r2SCAN predicts that C2CrMo3N2 (P3m1) has a density of states within about 0.4 eV of the Fermi level of 0.362 states/eV per atom.
r2SCAN gives the (001) surface of NbAu2 (Cmcm) (12.0 Å film) a mean distance to the nearest neighbour of 2.790 Å, a distance between the film's outermost nuclei of 9.827 Å and a shortest distance between two atoms of 2.690 Å.
PET-OMat-S (machine-learned potential) gives Nb replacing Zr (site 1 of 4) in Te6Zr5 (P-3m1) (1 in 15) a substitution energy of 1.46 eV.
LDA gives a (010)-oriented surface of Ag3InMg2 (Cmmm) (13.9 Å film) a density of states within about 0.2 eV of the Fermi level of 0.327 states/eV per atom.
r2SCAN gives CaGa2Ru (Pnma) an energy of formation of -0.49 eV per atom.
HSE06 predicts that Cu replacing Ag in AgRhTe4 (P2/m) (1 in 4) (remark: doubtful: it includes the strain energy of another functional's geometry) has a substitution energy of -0.19 eV.
r2SCAN gives Te replacing P (site 2 of 5) in a sheet of AsP5 (1 in 25) a computed widest gap near the Fermi level of 0.726 eV and a computed gap between filled and empty levels of 0.000 eV.
r2SCAN+rVV10 gives N replacing Se (site 3 of 3) in a sheet of In8S3Se3Te2 (1 in 6) a net spin moment of the cell of 1 μB and a largest spin moment on one atom of 0.619 μB.